First-principles data

According to r2SCAN+D3(BJ), ordered Hf0.5Ti0.5Te2 (P2/m) has a minimum first-shell distance around Ti of 2.786 Å and a longest Ti bond length in the first coordination shell of 2.798 Å.